DFT results

formula & symmetry & method & result \\
\hline
CsBCl$_{4}$ & P4$_{2}$/nmc & r2SCAN+rVV10 & net magnetization 0.00 μB per atom \\
LiGaP2S6 & P-31c & r2SCAN+rVV10 & formation energy per atom -0.61 eV/atom \\